Calculated properties

Ti3SiO6 in P21/m, no. 11
functional: r2SCAN+U
volumetric mass density: 4.22 g/cm3
energy relative to competing phases: 26 meV/atom